Simulation summary

nitrided SiO2 layer on the basal faces of 4H-SiC, O atom (bonded to 2 Si at 1.59 to 1.70 Å with an angle of 134°; 1.8 Å from the defect's centre; 2.1 Å into the amorphous SiO2 from the interface at the C face (000-1) of 4H-SiC) at an O vacancy (charge +2; 1.5 Å into the amorphous SiO2 from the interface at the C face (000-1) of 4H-SiC) in a stack | HSE06 ΔSCF (remark: atoms' shifts narrowly missed their lab check; one small model of the interface) | O 1s binding energy shift with respect to the same atom without the defect: 2.18 eV
a-HfO2/a-InGaZn4O7 stack, O atom (bonded to 1 In at 2.00 Å, 1 Hf at 2.00 Å and 1 Zn at 2.04 Å; bonded to the added In; 1.2 Å into the amorphous HfO2 from the interface) at In on Hf's site (charge -1; 0.6 Å into the amorphous HfO2 from the interface) in a stack | r2SCAN ΔSCF on HSE06 geometries (remark: atoms' shifts narrowly missed their lab check; one small model of the interface) | O 1s binding energy shift with respect to the same atom without the defect: -0.38 eV